SOGGA predicts that V2MoS5Te (#156) has a density of states within about 0.2 eV of the Fermi level of 0.466 states/eV per atom, a spin polarisation near the Fermi level of -38.45 % and a largest spin moment on one atom of 0.690 μB.
LDA gives Cu3TaS3Te (#160) a volume of 20.5 Å³ per atom.
r2SCAN predicts that YCu3B2 (P6/mmm) has a theoretical band gap of 0.00 eV.
PBEsol predicts that Cd4SSe2Te (#160) (-2% biaxial strain in the (10-10) plane) has a lowest optical phonon at the zone centre (negative if imaginary) of 21.07 cm⁻¹.